Crystal; Symmetry; Functional; Result
LiSrO; P4/nmm; r²SCAN; "minimum ħω_p over polarizations 0.45 eV; second-highest principal plasma energy divided by the highest 1; solar absorptance of a flat surface 54 %; light transmittance τv of a layer of thickness 10 nm under daylight illumination 73 %; −ε′/ε″ (633 nm) 0.00; optical reflectivity at a wavelength of 633 nm 36 %"
ScTh₂O₂S₃; I4/mmm, tetragonal; r²SCAN; "minimum ħω_p over polarizations 0.84 eV; second-highest principal plasma energy divided by the highest 1; solar absorptance of a flat surface 75 %; −ε′/ε″ (1064 nm) 0.00; optical reflectivity at a wavelength of 1064 nm 33 %; reflectance difference between polarizations at 1064 nm 27 points"